Calculated properties

Within r2SCAN, Ga₂Al₂As₂O₉ [Pbam] is found to have a shear modulus of 70.8 GPa, a Young's modulus of 176 GPa, a Poisson ratio of 0.25, a density of 4.64 g/cm³, a hydrostatic bulk modulus of 114 GPa and a universal anisotropy index of 0.54.
Within r2SCAN+rVV10, Ba₅AuAs [P2₁/m] is found to have a shear modulus of 5.5 GPa, a Young's modulus of 14.0 GPa, a Poisson ratio of 0.28, a density of 4.63 g/cm³, a hydrostatic bulk modulus of 9.5 GPa and a universal anisotropy index of 2.5.
Within r2SCAN+rVV10, C₈H₁₂N₂NiO₄S₂ [P2₁] is found to have a shear modulus of 9.7 GPa, a Young's modulus of 24.2 GPa, a Poisson ratio of 0.25, a density of 1.89 g/cm³, a hydrostatic bulk modulus of 15.5 GPa and a universal anisotropy index of 0.90.
Within r2SCAN, TiPt5Ga [P4/mmm] is found to have a shear modulus of 97.8 GPa, a Young's modulus of 255 GPa, a Poisson ratio of 0.30, a density of 16.5 g/cm³, a hydrostatic bulk modulus of 216 GPa and a universal anisotropy index of 0.30.